DFT results

When Heusler Ni2HfAl in Fm-3m is calculated with PBEsol, quasi-harmonic to first order, the average linear thermal expansion coefficient from 300 to 1000 K calculated with PBEsol is 11.4 ppm/K, the average linear thermal expansion coefficient at 300 K (PBEsol) is 10.8 ppm/K and the thermodynamic Gruneisen parameter γ_th from PBEsol at T = 300 K is 1.92.
We ran PBEsol, quasi-harmonic to first order on L12 titanium trialuminide in Pm3̄m and found that its average linear thermal expansion coefficient from 300 to 1000 K calculated with PBEsol is 13.3 ppm/K, its average linear thermal expansion coefficient at 300 K (PBEsol) is 12.0 ppm/K and its thermodynamic Gruneisen parameter γ_th from PBEsol at T = 300 K is 1.64. In the lab, TiAl3 (I4/mmm) shows a linear thermal expansion coefficient of 13.5 10⁻⁶/K.
When NaCl-type zirconium monoarsenide is calculated with PBEsol, quasi-harmonic to first order, the average linear thermal expansion coefficient from 300 to 1000 K calculated with PBEsol is 10.8 ppm/K, the average linear thermal expansion coefficient at 300 K (PBEsol) is 10.3 ppm/K, the thermodynamic Gruneisen parameter γ_th from PBEsol at T = 300 K is 1.95 and the α_V B_T (300 K, PBEsol) is 3.92 MPa/K.
We ran PBEsol, quasi-harmonic to first order on ThSb in Fm-3m and found that its average linear thermal expansion coefficient from 300 to 1000 K calculated with PBEsol is 7.2 ppm/K, its average linear thermal expansion coefficient at 300 K (PBEsol) is 6.9 ppm/K, its thermodynamic Gruneisen parameter γ_th from PBEsol at T = 300 K is 1.35 and its α_V B_T (300 K, PBEsol) is 1.79 MPa/K.